Simulation summary

transition-state theory on HSE06-D3(BJ)//r²SCAN+rVV10 run on hydroxylated α-cristobalite SiO₂(101) with 4.9 single silanols per nm², reaction O-VCl3* + H2O + H2O → O-VCl2(OH)* + HCl + H2O (co-reactant's ligand exchange; following O-H* + VCl4 → O-VCl3* + HCl; the grafted V is bonded to one O and one OH of the surface), cell cross-section 1.63 nm² parallel to the surface (remark: r2SCAN+rVV10 missed its lab check on barriers; the products lie above the transition state) finished: base-10 logarithm of the rate constant (s⁻¹) at 100 °C, with the adsorbed state as the initial state = 1.5, base-10 logarithm of the rate constant (s⁻¹) at 200 °C, with the adsorbed state as the initial state = 3.7, base-10 logarithm of the rate constant (s⁻¹) at 300 °C, with the adsorbed state as the initial state = 5.2, base-10 logarithm of the rate constant (s⁻¹) at 400 °C, with the adsorbed state as the initial state = 6.2